DFT results

formula & space group & method & remark & CBM effective mass [m_e] \\
\hline
rhombohedral ScGaCO & R-3m & LDA & - & 0.72 \\
rhombohedral Pb4CdSe2Te3 & R3m & PBEsol & - & 0.16 \\
trigonal LaAg2InO4 & P-3m1 & PBEsol & - & 0.37 \\
tetragonal Sr2ScSbO6 & I4/m & r2SCAN & - & 0.60 \\
tetragonal CaS2 (calcium disulphide) & I4/mcm & TPSS & - & 0.55 \\
triclinic BaAuF5 & P-1 & PBEsol & doubtful & 2.12 \\
monoclinic Ca2MgAsClI2 & Pm & PBEsol & - & 0.34 \\
monoclinic La2Pt2IBr & C2/m & vdW-DF3-opt1 & doubtful & 1.41 \\